First-principles data

Crystal, Space group, Case, Theory, Remark, Result
4H-SiC, P63mc, complex of boron on the carbon site and boron on the carbon site, DFT (r2SCAN), -, trap level E_t − E_v (+1/0) -0.11 eV; trap level E_t − E_v (0/−1) 0.72 eV; trap level E_t − E_v (−1/−2) 1.28 eV
ZnTa2O6, P42/mnm, "Ta vacancy, in the growth that favours it most", r2SCAN with HSE06 band edges, -, formation energy at the VBM for charge state -5 15.02 eV
tetragonal ScSbSe, P4/nmm, dilute Mg solute, DFT (r2SCAN), it replaces Sc; with a chemical potential of -2.24 eV for the replaced atom, solution enthalpy referenced to the pure solute element -1.10 eV
tetragonal CuIr2O6, P42/mnm, -, DFT (r2SCAN), -, E_form -0.8 eV atom⁻¹
triclinic Y2Co(SO4)2(TeO3)2, P-1, "neutral vacancy on the yttrium sublattice, Y-rich limit", r2SCAN+U, -, formation energy 13.5 eV
orthorhombic BaSiO3, -, "(100) facet, terminated by SiO over Ba2O4", DFT (r2SCAN), -, outward displacement of the outermost Si atoms relative to the slab centre -1.06 angstrom; outward displacement of the outermost O atoms relative to the slab centre -0.06 angstrom
alpha-Li3BO3, -, silicon on the boron site, r2SCAN with HSE06 band edges, -, trap level E_t − E_v (+1/−1) 4.88 eV; trap depth E_c − E_t (+1/−1) 2.38 eV
Ba2MgB6O12, R-3, Ba on Mg's site, DD-RSH-CAM, -, trap level E_t − E_v (0/−2) 8.28 eV; trap depth E_c − E_t (0/−2) 1.20 eV; trap level E_t − E_v (−2/−4) 8.86 eV; trap depth E_c − E_t (−2/−4) 0.61 eV
rhombohedral BiMg2MnO6, R3, -, DFT (r2SCAN), -, E_form -2.1 eV atom⁻¹
rhombohedral Y6MoO12, R-3, vacancy on the yttrium sublattice, r2SCAN with HSE06 band edges, further charges may be stable, number of unpaired electrons per defect of charge +1 0.00; number of unpaired electrons per defect of charge -2 1; number of unpaired electrons per defect of charge -3 0.00
rutile CrO2, -, "(100) facet, terminated by O over Cr", DFT (r2SCAN), -, surface energy 1.3 J/m^2
M'-YTaO4, P2/c, "neutral vacancy on the yttrium sublattice, Y-rich limit", DFT (r2SCAN), -, formation energy without structural relaxation 17.14 eV; change in net magnetic moment 1 μ_B
monoclinic Sr2NbN3, C2/c, "(10-1) facet, terminated by SrNb over N", DFT (r2SCAN), -, outward displacement of the outermost Sr atoms relative to the slab centre -0.65 angstrom; outward displacement of the outermost Nb atoms relative to the slab centre 0.00 angstrom
tetragonal IrAu4Zn5, P4/mmm, "(001) facet, terminated by a half layer of Zn over Au, Zn, Au, Zn and Ir", DFT (r2SCAN), -, direction-averaged surface stress (tensile positive) 2.0 N/m
tetragonal AgCu2SbSe4, I-42m, "(101) facet, terminated by Ag over Se and, on the other side, terminated by Se over Cu", DFT (r2SCAN), -, average surface energy of the two slab faces 0.36 J/m^2; directionally averaged mean tensile surface stress f -0.2 N/m
BaTaF7, Pa-3, "Ti on Ta's site, in the growth that favours it most", r2SCAN with HSE06 band edges, further charges may be stable, formation energy at the VBM for charge state 0 1.85 eV; formation energy at the VBM for charge state -1 4.20 eV; formation energy at the VBM for charge state -2 11.57 eV